DFT results

crystal; symmetry; case; functional; remark; E_form [eV]
HfNb2VC4; I4/mmm, No. 139; neutral antisite niobium on the hafnium sublattice, 32-atom simulation cell, with respect to the elemental phases; DFT-r2SCAN; -; 0.75
BaIrRhO6; P312, No. 149; neutral fluorine interstitial, 27-atom simulation cell, with respect to the elemental phases; vdW-DF-C09; doubtful: it includes the strain energy of another functional's geometry; -1.51